DFT results

Task: estimate the rVV10 result for Ti4ZrS10 (space group P-3m1).
Answer: lowest zone-center optical phonon frequency (negative if imaginary) 20.34 cm^-1

Q: What does MACE-MPA-0 (machine-learned potential) give for CdSn5Se6 (space group C2/m)?
A: The lowest zone-center optical phonon frequency (negative if imaginary) is 43.55 cm^-1.